Within r2SCAN meta-GGA, N substituting for O in bixbyite In$_2$O$_3$ (space group Ia-3, no. 206) (in the q = -1 charge state) (remark: such values missed their lab check, which had only other elements) is found to have an initial-state In 3d BE shift vs. the perfect crystal (avg. of 3 atoms, 2.1 Å from defect center) of -0.59 eV and an initial-state ΔBE(In 3d) vs. defect-free crystal (single atom at r = 2.2 Å from defect center) of -0.60 eV.

A vacancy of As next to interstitial H in CuAu-I ordered InGaAs2 (space group P-4m2) (In and Ga in alternate (001) planes (the real alloy is mostly random), charge +2) was studied in r2SCAN meta-GGA (remark: such values missed their lab check, which had only other elements; one k-point can split like atoms by about 0.3 eV), where its initial-state In 3d BE shift vs. the perfect crystal (avg. of 2 atoms, 2.2 Å from defect center) equals 0.83 eV, its initial-state Ga 2p BE shift vs. the perfect crystal (avg. of 2 atoms, 3.4 Å from defect center) equals 0.88 eV and its initial-state ΔBE(Ga 2p) vs. defect-free crystal (single atom at r = 4.6 Å from defect center) equals 0.25 eV.